Simulation summary

* orthorhombic (Pca2_1) HfO2(001) ferroelectric capacitor with Ti-terminated TiN(111) electrodes at zero bias, 8 cation planes thick, rock-salt TiN strained to fit the film, abrupt single-domain model, polarization counted from cubic fluorite, with 1/2 F added for each outermost cation at its top interface, polarized toward the top interface: PBEsol with a finer k-mesh on r²SCAN+rVV10 geometries (remark: not checked against measurements; includes any change in the interface's reconstruction) energy change from the stoichiometric interface (relative to F2 at 0 K, uncorrected) -4.69 eV per F added
* zero-bias MIM junction of FE HfO2(111) (Pca2_1) with Ru(0001) on both sides, 6 cation planes thick, hcp Ru strained to fit the film, abrupt single-domain model, polarization counted from cubic fluorite, with 1/2 F added for each outermost cation at its top interface, polarized away from the top interface: LDA on r²SCAN+rVV10 geometries (remark: not checked against measurements; includes any change in the interface's reconstruction) energy change from the stoichiometric interface (relative to F2 at 0 K, uncorrected) -3.24 eV per F added